DFT results

PBEsol ΔSCF on r2SCAN geometries run on β-trisilicon tetranitride in No. 176, Si_N defect, charge +1, on the N site with 3 Si at 1.73 Å, atom: Si with 4 N at 1.72 to 1.87 Å, 2.9 Å from the defect (remark: such values missed their lab check; the frozen core may make Si's shifts 10 to 20% too large) finished: core-level Si 2p binding-energy shift (relative to the perfect crystal) = 0.86 eV
LAK on r2SCAN geometries run on amorphous indium gallium zinc oxide with an atomic ratio of In:Ga:Zn = 2:1:1, O atom (bonded to 2 In and 1 Zn; 3.52 Å from the defect) at interstitial H (charge +1; as a hydroxyl; nearest metals Zn at 2.3 Å, Ga at 2.4 Å, Zn at 2.9 Å, Zn at 3.0 Å and In at 3.0 Å) (remark: such values missed their lab check; a learned potential made the glass; the structure isn't a minimum in HSE06) finished: quadrupole coupling C_Q of ¹⁷O = 3.50 MHz